Simulation summary

ordered Sn0.5Ge0.5 [Pmm2], -1% uniaxial strain along [010] by SevenNet-l3i5 (machine-learned potential) -> energy relative to the unstrained cell 0.393 meV/atom, uniaxial stress, positive in tension -0.432 GPa
SiO2 [C2], -1% biaxial strain in the (001) plane by CHGNet 0.3.0+D3(BJ) (machine-learned potential) -> energy relative to the unstrained cell 1.045 meV/atom, mean in-plane stress, positive in tension -0.992 GPa